rev-vdW-DF2 predicts that rhombohedral LaCl (R-3m) has a density of states within about 0.2 eV of the Fermi energy of 1.710 states/eV per atom and an avg. Fermi velocity v_F of 1.098 10⁵ m/s.

RPBE gives monoclinic PdPtGeSi (Pm) a density of states within about 0.2 eV of the Fermi energy of 0.277 states/eV per atom.

revPBE gives hexagonal InGe (P63/mmc) a density of states within about 0.2 eV of the Fermi energy of 0.472 states/eV per atom.

DFT (PBEsol) gives Ta2Nb3As5 (C2/m) a density of states within about 0.2 eV of the Fermi energy of 0.603 states/eV per atom.

DFT (PBEsol) gives orthorhombic WRuO4 (Cmmm) (ε_biax = +2% in the (010) plane) a density of states within about 0.2 eV of the Fermi energy of 0.487 states/eV per atom, a total energy per atom referenced to zero strain of 16.72 meV/atom and a direction-averaged in-plane stress σ_ip (positive for tension) of 12.23 GPa.

DFT (PBE) gives monoclinic Au2InSb (P21/m) (remark: doubtful) a density of states within about 0.2 eV of the Fermi energy of 0.485 states/eV per atom.

DFT (PBE) gives Cu3P (P-3m1) a density of states within about 0.2 eV of the Fermi energy of 0.213 states/eV per atom.

AM05 predicts that cubic ThRu2 (Fd-3m) ((001) in-plane biaxial strain of +2%, no out-of-plane cell relaxation) has a density of states within about 0.2 eV of the Fermi energy of 1.269 states/eV per atom.

PW91 gives TaVO4 (Cmmm) (on the lattice of TaNbO4) a density of states within about 0.2 eV of the Fermi energy of 0.401 states/eV per atom, a spin polarization near the Fermi level of 83.21 % and a largest local magnetic moment (spin contribution) of 1.755 μ_B.

DFT (PBE) gives TaNbC2 (R-3m) (-1.5% biaxial strain in the (0001) plane) a density of states within about 0.2 eV of the Fermi energy of 0.325 states/eV per atom and an avg. Fermi velocity v_F of 7.804 10⁵ m/s.

DFT-LDA predicts that orthorhombic GaAl2PN4 (Pmm2) has a density of states within about 0.2 eV of the Fermi energy of 0.161 states/eV per atom.

DFT (PBEsol) predicts that tetragonal Co6PtMn (P4/mmm) (remark: doubtful) has a density of states within about 0.2 eV of the Fermi energy of 1.631 states/eV per atom and a largest local magnetic moment (spin contribution) of 1.687 μ_B.